Cs3RbMo2S8 (cesium rubidium molybdenum sulfide) (space group P-3m1); r2SCAN+rVV10; hole effective mass in the ab plane 2.2 mₑ; effective hole mass along the crystallographic c axis 11 mₑ
CsLiHfS3 (cesium lithium hafnium sulfide) (space group Cmcm); r2SCAN; hole mass along the a-axis 0.31 mₑ; effective hole mass along the crystallographic c axis 0.73 mₑ; hole effective mass along b 12 mₑ
C24H24N2O2 (space group P-1); r2SCAN+rVV10; m_h* (6° from a) 1.4 mₑ; hole mass m_h at 2° off the b-axis 9.2 mₑ
BaCaBO3F (space group Cm); r2SCAN; hole effective mass along b 2.6 mₑ; m_h* (4° from a) 3.2 mₑ; effective mass of holes at 4° to the ab-plane normal 19 mₑ
CaSiO3 (space group Imma); r2SCAN; hole mass along the a-axis 0.83 mₑ; effective hole mass along the crystallographic c axis 0.98 mₑ; hole effective mass along b 7.4 mₑ
Cr2GdK2RbO8 (space group C2); r2SCAN+U; hole effective mass m_h* at 3° from the (100) normal 3.2 mₑ; hole effective mass along b 6.0 mₑ; effective hole mass along a direction tilted 3° from the c axis 25 mₑ
GaSeCl (space group Pnnm); r2SCAN+rVV10; hole effective mass along b 1.3 mₑ; effective hole mass along the crystallographic c axis 3.5 mₑ; hole mass along the a-axis 3.7 mₑ
Cs3KCr2Br9 (cesium potassium chromium bromide) (space group P-3m1); r2SCAN+U+rVV10; hole effective mass in the ab plane 1.2 mₑ; effective hole mass along the crystallographic c axis 1.6 mₑ
C8H2Ag5N5O9 (space group P-1); r2SCAN+rVV10; hole eff. mass (5° from [01−1]) 5.4 mₑ; m_h* (3° from a) 8.8 mₑ; hole eff. mass (17° from [1−1−1]) 19 mₑ
LaCsSeS (space group R3m); r2SCAN+rVV10; hole effective mass in the ab plane 1.0 mₑ; effective hole mass along the crystallographic c axis 4.5 mₑ
Rb3Ho2ErTe6 (rubidium holmium erbium telluride) (space group C2/m); r2SCAN+rVV10; hole effective mass along b 0.37 mₑ; hole mass along the a-axis 0.37 mₑ; m_h* (⊥ ab plane) 2.6 mₑ
Sr2LuOsO6 (strontium lutetium osmium oxide) (space group P21/c); r2SCAN; hole effective mass along b 2.0 mₑ; hole mass along the a-axis 2.3 mₑ
SrCs2As2O7 (space group C2/c); r2SCAN; hole effective mass along b 7.6 mₑ; m_h* (3° from a) 8.4 mₑ; effective mass of holes at 3° to the ab-plane normal 31 mₑ
Ba2Bi2Se5 (space group P-3m1); r2SCAN+rVV10; hole effective mass in the ab plane 0.49 mₑ
Cs2PbThS4 (cesium lead thorium sulfide) (space group P2/m); r2SCAN+rVV10; m_h* (8° from a) 0.37 mₑ; hole effective mass along b 0.98 mₑ; effective mass of holes at 8° to the ab-plane normal 1.9 mₑ
C4H4MnN8O2 (space group P21/c); r2SCAN+rVV10; effective hole mass along the crystallographic c axis 1.6 mₑ; hole effective mass along b 3.1 mₑ
Fr2Rh3S4 (space group Fmmm); r2SCAN+rVV10; hole effective mass along b 1.5 mₑ; hole mass along the a-axis 1.8 mₑ; effective hole mass along the crystallographic c axis 23 mₑ
Sr3BiV3O12 (strontium bismuth vanadium oxide) (space group C2/m); r2SCAN; m_h* (⊥ ab plane) 1.7 mₑ; hole effective mass along b 5.1 mₑ; hole mass along the a-axis 6.1 mₑ
AuK4BrCl2 (space group P2/m); r2SCAN+rVV10; hole effective mass along b 0.77 mₑ; m_h* (4° from a) 7.9 mₑ
MgCd2Se2S (space group Cmc21); r2SCAN+rVV10; hole mass along the a-axis 1.1 mₑ; hole effective mass along b 1.3 mₑ; effective hole mass along the crystallographic c axis 1.8 mₑ
C9H15NO3 (space group P21); r2SCAN+rVV10; hole effective mass along b 9.5 mₑ; hole mass along the a-axis 36 mₑ
K3Ba2WO6 (space group P-1); r2SCAN+U; hole eff. mass (8° from [11−1]) 9.8 mₑ; hole eff. mass (17° from [101]) 22 mₑ; hole eff. mass (22° from [1−1−1]) 34 mₑ
ScInO2Cl2 (space group Pmm2); r2SCAN+rVV10; hole effective mass along b 0.84 mₑ; hole mass along the a-axis 2.6 mₑ; effective hole mass along the crystallographic c axis 6.3 mₑ
BaPr2FeS5 (barium praseodymium iron sulfide) (space group I4/mcm); r2SCAN; hole effective mass in the ab plane 4.0 mₑ; effective hole mass along the crystallographic c axis 3.3 mₑ